Simulation summary

gas-phase protolysis WHCp2I + HI → WCp2I2 + H2 / ωB97X-D3(BJ) / length of the newly formed W–I bond in the first product: 2.77 angstrom / Mayer bond order between the newly bonded W and I atoms in the first product: 0.90 / Hirshfeld charge q(W) in the first product: 0.27 e / H–H bond distance (new bond, second product): 0.76 angstrom / second-product Mayer bond order for the new H-H bond: 1.00